MnFe₂As (Cmcm) by DFT-r2SCAN => magnetic moment 0.0 Bohr magnetons per atom
NiMnSe₃ (P2₁/c) by r2SCAN+rVV10 => volume per atom 20 Å³ per atom
Rb₂KBiBr₆ (I4/m) by r2SCAN+rVV10 => volume per atom 38 Å³ per atom
Fe₂Ga₉ (I4/mmm) by DFT-PBE => largest site-resolved magnetic moment 1.73 μ_B, Js 0.00 T, Fermi-level spin polarization magnitude 0.0 %, E(lowest non-FM order) − E(FM) -41 meV per magnetic atom